Calculated properties

Q: What does DFT-r2SCAN give for BaTi₃₀Mo₆N₃₉ (space group P3̄1m)?
A: The formation energy per atom is -1.6 eV/atom.